Calculated properties

Ca3W2N6 (I4/mmm), (101) surface, 7.6 Å film by HISS+SOC (remark: doubtful: this k-mesh is coarse for a metal) => ionization energy 5.06 eV
ScSe2, two-dimensional structure by vdW-DF3-opt2 => ionization energy 6.23 eV
V2CdBr6, neutral Va(Br) center (next to 1 Cd and 2 V) in a sheet, 27-atom cell by r2SCAN+rVV10 (remark: not the ground state; doubtful) => ionization energy 5.70 eV
monoclinic Sn3S4Se2 (C2/m), two-dimensional structure, 1 layer by r2SCAN+D3(BJ) => ionization energy 6.49 eV
tetragonal CuIn2AsTe2(100) surface (I-4m2), 4.4 Å film by r2SCAN => ionization energy 4.50 eV
Tl2HSBr, film, in (100) orientation,, about 12 Å thick (on the ordered crystal's own axes), with In for the outermost Tl by HSE06 => ionization energy 5.15 eV
monoclinic ordered In0.25Al0.75P(010) surface (Cm), 7.9 Å film by r2SCAN+D4 => ionization energy 5.92 eV
tetragonal Sr5O4(001) surface (I4/m), 10.4 Å film by r2SCAN => ionization energy 2.27 eV
ordered In0.5Ga0.5P0.75As0.25, film, in (11-20) orientation,, about 10 Å thick (on the ordered crystal's own axes) by HISS => ionization energy 5.75 eV
monoclinic AlB3N2P2 (Cm), two-dimensional structure, 2 layers by rev-vdW-DF2 (remark: doubtful) => ionization energy 5.57 eV
monoclinic Cu2HgSiS3Se(010) surface (Cm), 3.9 Å film by r2SCAN+D3(BJ) => ionization energy 5.89 eV
monoclinic Ba2CaMoO6(010) surface (C2/m), 11.7 Å film by HLE17 => ionization energy 6.41 eV
tetragonal CsCuF3(101) surface (P4/mbm), 11.7 Å film by r2SCAN => ionization energy 6.09 eV
monoclinic ordered Hf0.5Zr0.5S1.5Se0.5 (C2/m), two-dimensional structure, 5 layers by WC => ionization energy 6.04 eV
BiSb3SeTe5 (Cm), sheet, 2 layers by LDA (remark: doubtful) => ionization energy 4.78 eV
Mg2BrI3 (Pm), sheet, 1 layer by TASK => ionization energy 6.80 eV
α-magnesium chloride (R-3m), two-dimensional structure, 2 layers by HLE16 => ionization energy 10.11 eV
alpha-calcium fluoride(311) surface, 6.5 Å film by r2SCAN => ionization energy 8.37 eV; vs measured: CaF2 (Fm-3m): ionisation energy = 11.96 eV (printed as work function, counted from valence band top)
RbCuO2 (Cmcm), (100) surface, 4.9 Å film by PBEsol => ionization energy 2.96 eV
rhombohedral GaF3 (gallium fluoride) (R-3c), (10-10) slab, 4.3 Å film by PBEsol (remark: doubtful: the cells may differ in a second way, such as a distortion that only some of them made, so their differences needn't come from the stated change) => ionization energy 10.01 eV
trigonal MnS2O6F2 (manganese(II) fluorosulfate) (P-3), two-dimensional structure, 3 layers by HISS => ionization energy 8.68 eV
PbSn4S5 (I4), (100) surface, 18.3 Å film by HISS => ionization energy 4.89 eV
tetragonal AgCuAl2Te4(100) surface (I-42m), 12.1 Å film by HSE06 => ionization energy 5.64 eV
tetragonal ordered K0.2Na0.8I(110) surface (I4/mmm), 9.8 Å film by HSEsol => ionization energy 6.50 eV